Within hybrid DFT (HSE06), Zr4Ti2SnTcSe16 (C2/m) is found to have a theoretical electronic band gap of 0.3 eV.
Within DFT (r2SCAN), Mg20Ti7O26 (R3m) is found to have a mean atomic volume of 10 Å3/atom.
Within DFT (r2SCAN), a (103)-oriented low-temperature LaIr₂Si₂ surface is found to have a surface energy σ of 1.6 J m-2.
NaBa₂La(CN₂)₄ (P422, tetragonal) was studied in DFT (r2SCAN), where its mean atomic volume equals 15 Å3/atom.
Ti8Ru13Ge7 (P4/nmm) was studied in DFT (r2SCAN), where its bulk modulus B0 equals 229 GPa.
Ti₂CSb₂ (P-3m1, trigonal) was studied in DFT (r2SCAN), where its formation energy from the elements equals -0.6 eV atom⁻¹.
Ba3PO2N2H (Pnma) was studied in hybrid DFT (HSE06), where its theoretical smallest valence-to-conduction band separation at the same k-point equals 3.89 eV and its theoretical band gap including spin-orbit coupling equals 3.75 eV.
As measured, MoN (phase not stated) has a formation enthalpy of -17 kcal/mol. delta-MoN (P6₃mc, hexagonal) was studied in DFT (r2SCAN), where its formation energy from the elements equals -0.5 eV atom⁻¹.
Cs₂Cu₂ThS₄ (Pnnm, orthorhombic) was studied in hybrid DFT (HSE06), where its theoretical electronic band gap equals 2.8 eV.
Within r²SCAN+rVV10, MgCdZn2Te4 (I-4) is found to have a mean atomic volume of 31 Å3/atom.
Within DFT (r2SCAN), MnPd₄In (P2₁/m, monoclinic) is found to have a bulk modulus B0 of 150 GPa.
Within DFT (r2SCAN), ScTc₂ (Fd-3m, cubic) is found to have a formation energy from the elements of -0.3 eV atom⁻¹.